1. Ag₂HgGeTe₂Se₂ (C2, #5): G0W0@r²SCAN, with spin-orbit coupling where it matters, at 300 K G0W0 hole density-of-states effective mass 0.43 m0
2. MgGa₂SnAs₄ (I4̄2m, #121): G0W0@r²SCAN, with spin-orbit coupling where it matters, at 300 K G0W0 hole density-of-states effective mass 0.50 m0